Computed values

According to r²SCAN, an O atom (bonded to 2 In and 1 Ga; 2.92 Å from the defect) at interstitial H (charge +1; as a hydroxyl; nearest metals In at 2.5 Å, In at 2.5 Å, Zn at 2.6 Å, In at 2.7 Å and In at 2.7 Å) in amorphous InGaZnO4 of low density (4.75 g/cm³) (remark: such values missed their lab check; a learned potential made the glass) has a ¹⁷O C_Q of 4.15 MHz and an EFG tensor asymmetry of 0.29.